We ran r2SCAN-D4//ωB97X-D3(BJ) on CoCl2 + H2O → CoH(OH)Cl2 (gas phase, oxidative addition) (remark: the same calculation in ωB97M-V missed its lab check on transition metals' reaction enthalpies; a species has a lower, rearranged form) and found that its reaction enthalpy at 298 K is 140.6 kJ/mol.
We ran r2SCAN+rVV10 on P42/nmc tetragonal ZrO2, Nd on 6.25% of cation sites, compensating O vacancies on 1.56% of O sites (in-plane lattice fixed to the polar phase's (111) plane at +2% biaxial strain, most stable orientation of this phase, one Zr30Nd2O63 special quasirandom structure) (remark: the tetragonal cell is distorted, and is tetragonal only on average) and found that its volume per cation site is 34.82 Å³ and its mean in-plane stress (positive if tensile) is 2.9 GPa.
We ran DD-r2SCAN on an Al_Si-As_Si pair in alpha-quartz silicon(IV) oxide (P3_221) (μ_tot(q = 0) = 0 μB, μ_tot(q = -1) = 1 μB) (remark: one charge is never the lowest (negative U); such values missed their lab check) and found that its emission width at 0 K (hole capture at charge -1) is 0.77 eV.
We ran ωB97M-V//ωB97X-D3(BJ) on the gas-phase silylation NbBr5 + SiH2Cl2 → Nb(SiHCl2)Br4 + HBr and found that its Eckart tunneling factor at the highest transition state (100 °C) is 1, its Eckart tunneling factor at the highest transition state (200 °C) is 1, its Eckart tunneling factor at the highest transition state (300 °C) is 1 and its Eckart tunneling factor at the highest transition state (400 °C) is 1.
We ran RPBE//r2SCAN+rVV10 on the etch step (*N)2(*NH)SiF + HF(g) + HF(g) → (*N)(*NH)SiF2 + *NH + HF(g) (HF breaking the Si-N back bond (to *N), with a second HF as the proton's relay) on β-Si3N4(0001) with 6.0 NH2 and 6.0 NH per nm² (1.50 nm² cell) (remark: not checked against measurements; a better way to the gas may need less) and found that its desorption energy of the gaseous product is 0.10 eV.
We ran HSE06 on Fe_Ga point defect close to the interface of amorphous Al2O3 on amorphous InGaZnO4 (distance to interface 2 = 0.4 Å, in a-InGaZnO4, O coordination number 5) (remark: one site in one model) and found that its effective correlation energy U (charge 0) is 1.78 eV.
We ran r2SCAN ΔSCF on Nb on Hf's site next to a vacancy of O in monoclinic HfO2 (P21/c) (charge +1, on the O site with 4 Hf at 2.14 to 2.25 Å, atom: O with 1 Nb at 1.93 Å and 2 Hf at 2.13 to 2.19 Å, 1.9 Å from the defect) (remark: such values missed their lab check) and found that its core-level O 1s binding-energy shift (relative to the same site in the perfect crystal) is 0.57 eV, its core-level O 1s binding-energy shift (relative to the mean over O's sites in the perfect crystal) is 0.33 eV, its initial-state part of the O 1s shift (relative to the same site in the perfect crystal) is 0.86 eV and its final-state (screening) part of the O 1s shift (relative to the same site in the perfect crystal) is -0.29 eV.
We ran rev-vdW-DF2 on an ordered monolayer of the sulfonic acid C18H38O3S (R-SO3H → RSO3* + H*, R = octadecyl, H* on a surface anion) on bare tetragonal SrTiO3(001), SrO-ended (grafting density 2.2 molecules/nm², 2 per simulation cell) (remark: this kind of calculation missed its lab check) and found that its monolayer thickness (from the uncoated surface's top atom to the molecules', not counting H) is 12.1 Å.
We ran PBEsol on HSE06 geometries on F on O's site next to Ge on La's site in hexagonal La2O3 (P-3m1) (charge -1, spin 1/2, on the O site with 4 La at a mean 2.39 Å, about C1 symmetry, nucleus: F with 3 La at 2.45 to 2.50 Å and 2 O at 2.79 to 2.80 Å, part of the defect, 3.21 Å from the atom with the most spin) (remark: this charge is never the stable one; in a test radical the isotropic part was over 25% off the all-electron value) and found that its isotropic ¹⁹F hyperfine coupling a is 15.2 MHz and its axial ¹⁹F hyperfine coupling b (A∥ = a + 2b) is 3.94 MHz.
When the aqueous oxidation of the Si-Si bond of SiH(SiH3)F-SiH3 (a cluster model of silicon) by H2O2 with HF (3 further explicit waters, etchant at 1 mol/L, its parts already together, multistep oxidation) is calculated with LC-ωPBE-D3(BJ)/SMD//B3LYP-D4 (remark: this method missed its lab check), the Gibbs energy of the intermediate relative to the separated reactants (adduct, 25 °C) is 40.5 kJ/mol, the Gibbs energy of the second transition state relative to the separated reactants (2 Si-O bonds form, Si-Si breaks and O-O breaks, 25 °C) is 97.8 kJ/mol and the Gibbs energy of the product complex relative to the separated reactants (25 °C) is -502.4 kJ/mol.
When a N_C-Ti_Si pair in 4H-carborundum (4H polytype, charge 0, spin 1/2, on the hexagonal site of C and the quasi-cubic site of Si, about Cs symmetry, nucleus: C with 3 Si at 1.83 to 1.85 Å and 1 Ti at 2.02 Å, 2.02 Å from the atom with the most spin, mean of 2 alike) is calculated with r2SCAN on HSE06 geometries (remark: in a test radical the isotropic part was over 25% off the all-electron value), the isotropic ¹³C hyperfine coupling a is -9.45 MHz and the axial ¹³C hyperfine coupling b (A∥ = a + 2b) is 0.55 MHz.
When a C atom (in C5H5; bonded to H and 2 C, and to Rh of the surface; one of 5 alike) of reacted RuCp2 (split into C5H5Ru (on Rh) and C5H5 (on Rh)) on adsorbate-free Rh(111) (1.01 nm⁻² coverage) is calculated with r2SCAN+rVV10 (remark: other products may be lower), the bond length C-H is 1.08 Å, the shortest bond length C-C is 1.43 Å, the longest bond length C-C is 1.47 Å, the bond length C-Rh (to the surface) is 2.16 Å and the height above the adsorbate-free surface's top heavy atom is 2.2 Å.
We ran PBEsol on HSE06 geometries on Ca_Al in aluminium nitride (charge +1, spin 1, about Cs symmetry, nucleus: Al with 4 N at 1.85 to 1.91 Å, 1.91 Å from the atom with the most spin, mean of 2 alike) and found that its quadrupole coupling eQVzz/h of ²⁷Al is 4.84 MHz and its net spin on the atom (in its Voronoi cell) is -0.001 electrons.
When a substitutional Au dopant adjacent to a vanadium interstitial defect in elemental silicon (charge +2, spin 1, about C2v symmetry, nucleus: V with 9 Si at 2.45 to 2.77 Å and 1 Au at 2.75 Å, part of the defect and with the most spin) is calculated with HSE06 (remark: transition-metal guests' couplings missed their lab check; the orbital term is left out, and may be large), the isotropic ⁵¹V hyperfine coupling a is -86.0 MHz and the axial ⁵¹V hyperfine coupling b (A∥ = a + 2b) is 9.97 MHz.
When a surface Co atom (bonded to 9 Co, and to C and O of the adsorbate; level with the adsorbate-free surface's top heavy atom; one of 3 alike) beside the adsorbed product of the step CCTBA → CO* + C11H10Co2O5* (CCTBA dissociates at its Co-C bond) on bare Co(0001) (coverage 1.19 per nm²) is calculated with PBEsol ΔSCF on r2SCAN+rVV10 geometries (remark: its lab check passed, but had no case like this; its calibration, in a metal, may not carry over; the product may have lower forms; about the mean of a spin-split line), the core-level Co 2p3/2 binding energy (from the Fermi level, calibrated to one measured line) is 778.22 eV.
We ran r2SCAN ΔSCF on r2SCAN+rVV10 geometries on a surface S atom (bonded to 3 Zn, and to Zn of the adsorbate; 2.0 Å below the adsorbate-free surface's top heavy atom) beside the adsorbed product of the step S-H* + ZnEt2 → S-ZnEt* + C2H6 on zinc-blende ZnS(110) at 1 ML H2S (one per top Zn), a third of it split into SH and H (0.82 nm⁻² coverage) (remark: its lab check passed, but had no case like this; the surface is metastable, as it has a lower form; the product may have lower forms) and found that its core-level S 2p3/2 binding energy (from the vacuum level of the adsorbate-free surface, calibrated to one measured line) is 166.35 eV, its core-level S 2p3/2 binding-energy shift (relative to the substrate's own line) is -0.02 eV, its initial-state part of the S 2p3/2 shift (relative to the substrate's own line) is -0.15 eV and its final-state (screening) part of the S 2p3/2 shift (relative to the substrate's own line) is 0.13 eV.
When O_F in fluorite calcium difluoride (μ_tot(q = 0) = 1 μB, μ_tot(q = -1) = 0 μB) is calculated with HISS (remark: such values missed their lab check), the vertical emission energy if radiative (electron capture at charge 0) is 3.35 eV, the vertical photoionization energy (electron release from charge -1) is 7.40 eV, the vertical emission energy if radiative (hole capture at charge -1) is 3.20 eV and the vertical photoionization energy (hole release from charge 0) is 7.24 eV.
We ran ωB97M-V//r2SCAN+rVV10 on the ligand transfer F* + AlCl(CH3)2 → Cl* + AlF(CH3)2, which hands Cl to a top Ga atom (originally bonded to 3 F and 2 O) on F-terminated β-Ga2O3(010) (11.6 F/nm²) (1.37 nm² slab cell) (remark: r2SCAN+rVV10 missed its lab check on barriers; a higher saddle may lie on the way; a lower path may exist; the surface is metastable, as it has a lower form) and found that its activation barrier (from the adsorbed state) is 0.36 eV, its transition-state energy (relative to the separated reactants) is -1.96 eV and its reverse barrier (from the adsorbed products) is 0.27 eV.
When the etch step HCl(g) → Cl (on 1 Ti) + H (on 1 O), with the surface's Ti-F formed (HCl splitting its H-Cl bond, starting over Ti and O) on fluorinated anatase TiO2(001) carrying 4.7 atop F per square nanometre (1.28 nm² slab cell) is calculated with RPBE//r2SCAN+rVV10 (remark: not checked against measurements), the activation barrier (from the adsorbed state) is 0.23 eV, the transition-state energy (relative to the separated reactants) is 0.63 eV, the reverse barrier is 0.39 eV and the overall barrier (largest rise from any state to a later one) is 0.63 eV.
When wurtzite GaN co-doped with Mg (12.5% of cation sites) and Sn (12.5% of cation sites) (zero stress, one Ga36Mg6Sn6N48 special quasirandom structure (SQS), single-domain) is calculated with r2SCAN+rVV10, the clamped-ion piezoelectric constant e33 is -0.73 C/m², the internal-strain part of the piezoelectric constant e33 is 1.78 C/m² and the clamped-ion elastic constant C33 is 418 GPa.
We ran r2SCAN+rVV10 on the band of the W-O stretch of O bonded to Mo and three W (mixed with the antisymmetric W-O stretch of O bonded to Mo and three W; antisymmetric Mo-O stretch of O bonded to Mo and three W; the 3rd highest in wavenumber of 3 such; one mode per cell) at the reacting site after the step MoO2Cl* → MoO2* + Cl* (earlier: MoO2Cl2 dissociates at its bond to Cl) on adsorbate-free W(110) (1.1 nm² per periodic cell) (remark: such values missed their lab check in r2SCAN+rVV10; other bonds also changed, which the equation doesn't show; the product may have lower forms) and found that its harmonic wavenumber is 319 cm-1.
When Pd_Ba in tetragonal barium metatitanate is calculated with r2SCAN with HSE06 band edges (remark: the perfect host is probably unstable at 0 K), the zero phonon line (electron capture at charge +1) is 2.20 eV, the relaxation energy (electron capture at charge +1) is 0.94 eV, the mean phonon energy (electron capture at charge +1) is 61 meV, the lower bound on the Huang Rhys factor (electron capture at charge +1) is 15.5, the classical barrier to nonradiative capture (electron capture at charge +1) is 0.42 eV and the emission width at 300 K (electron capture at charge +1) is 0.62 eV.
We ran HSE06 on r2SCAN geometries on an O atom (bonded to 4 In; 3.97 Å from the defect) at interstitial H (charge -1; as H on metal; nearest metals In at 1.8 Å, Zn at 2.2 Å, In at 2.8 Å, In at 3.2 Å and In at 3.2 Å) in a-In–Ga–Zn–O with cation ratio In:Ga:Zn = 10:1:1 (remark: such values missed their lab check; a learned potential made the glass; usually not the lowest form at this charge; includes a lasting rearrangement of the glass) and found that its quadrupole coupling C_Q of ¹⁷O is -2.36 MHz.
We ran DD-RSH-CAM on Sr_Mg in magnesium aluminium oxide spinel (Fd-3m) (remark: a charge may not be stable) and found that its zero phonon line (electron capture at charge +1) is 7.46 eV, its relaxation energy (electron capture at charge +1) is 1.59 eV, its mean phonon energy (electron capture at charge +1) is 84 meV, its lower bound on the Huang Rhys factor (electron capture at charge +1) is 19.0, its classical barrier to nonradiative capture (electron capture at charge +1) is 5.40 eV and its emission peak if radiative (electron capture at charge +1) is 5.86 eV.